Computed values

gas-phase protolysis Ir(MeCp)(chd) + HCl → Ir(chd)Cl + MeCpH, MeCpH: 1-methylcyclopentadiene, chd: 1,3-cyclohexadiene / transition-state theory with Eckart tunneling on PBE0-D3(BJ)//ωB97X-D3(BJ) (remark: the same calculation in ωB97M-V missed its lab check on rates) / base-10 logarithm of the limiting high-pressure rate constant k∞ in cm³ molecule⁻¹ s⁻¹ at 100 °C: -28.7 / base-10 logarithm of the limiting high-pressure rate constant k∞ in cm³ molecule⁻¹ s⁻¹ at 200 °C: -25.5 / base-10 logarithm of the limiting high-pressure rate constant k∞ in cm³ molecule⁻¹ s⁻¹ at 300 °C: -23.4 / base-10 logarithm of the limiting high-pressure rate constant k∞ in cm³ molecule⁻¹ s⁻¹ at 400 °C: -21.9
amorphous Al2O3 with 7.2 OH/nm², reaction O-H* + Mo(NMe2)4 → O-Mo(NMe2)3* + HNMe2 (Mo(NMe2)4 = tetrakis(dimethylamido)molybdenum), 1.11 nm² cell, gas at 10 Pa / transition-state theory on optB88-vdW//r2SCAN+rVV10 (remark: r2SCAN+rVV10 missed its lab check on sticking probabilities; a lower path may exist; a lower, reacted state exists; a structure isn't fully relaxed; one patch of a glass that a learned potential made; the slab has a lower form) / activation energy for reaction out of the adsorbed state from the Arrhenius equation at 250 °C: 0.13 eV / log10 of the rate constant from the adsorbed state in s⁻¹ at 250 °C: 11.4 / log10(k_−1/s⁻¹) for the reverse step at 250 °C: 12.1 / log10 of the reaction probability per impingement at T = 250 °C: 0.0
reaction Al(CH3)2(Cp)* → Al(CH3)2* + (Cp)* on Al/Co-terminated CoAl(110) / harmonic transition-state theory on optB88-vdW//rev-vdW-DF2 (remark: the same calculation in rev-vdW-DF2 missed its lab check on barriers; a lower path, on which other bonds change too, may exist; further bonds break past the saddle) / base-10 logarithm of the forward reaction rate constant in s⁻¹ at 200 °C: 10.7 / base-10 logarithm of the forward reaction rate constant in s⁻¹ at 300 °C: 11.1 / base-10 logarithm of the forward reaction rate constant in s⁻¹ at 400 °C: 11.3 / log10(k_rev/s⁻¹) at 300 °C, per site at unit coverages: 2.7 / log10 of the reaction probability per incident gas molecule at 300 °C: 0.0
gas-phase reaction Rh(C5Me5)(cod) + NH3 → Rh(NH2)(cod) + C5Me5H, cod: 1,5-cyclooctadiene / ωB97M(2)//PBE0-D3(BJ) (remark: not checked against measurements) / reaction enthalpy at 298 K: 253.6 kJ/mol
sinoite (disilicon dinitride oxide), defect pair of O on the N site and the N vacancy, charge -1, spin 1/2, about C1 symmetry, nucleus: Si with 1 O at 1.63 Å and 3 N at 1.71 to 1.73 Å, 5.26 Å from the atom with the most spin / r2SCAN on HSE06 geometries / spin density integrated over the atom's Voronoi cell: 0.013 electrons
MoCl2 adsorbed on Si-terminated tetragonal MoSi2(112) / optB88-vdW//rev-vdW-DF2 (remark: the same calculation in rev-vdW-DF2 missed its lab check) / formation energy w.r.t. Mo(s) + HCl(g) + H2(g): -2.80 eV
gaseous MnI / PBE0-D3(BJ) / total dipole moment: 2.94 D / highest occupied molecular orbital (HOMO) energy: -5.74 eV / calculated HOMO-LUMO separation: 3.17 eV / zero-point vibrational correction: 1.4 kJ/mol / absolute entropy at 298 K (standard state): 273 J/(mol K) / harmonic frequency of the mode with the highest IR intensity: 234 cm⁻¹
amorphous Ga-Zn oxide (Ga:Zn = 1:5), O atom (bonded to 4 Zn; 3.89 Å from the defect) at an O vacancy holding one H (charge -1; as H on metal; the missing O was bonded to 4 Zn; nearest metals Zn at 1.8 Å, Zn at 1.8 Å, Zn at 2.2 Å, Zn at 2.7 Å and Zn at 3.3 Å) / HSE06 on r2SCAN geometries (remark: such values missed their lab check; a learned potential made the glass; metals trap two of the electrons, and in HSE06 such forms are almost never as stable as charge +1) / nuclear quadrupole coupling constant C_Q of ¹⁷O: -2.93 MHz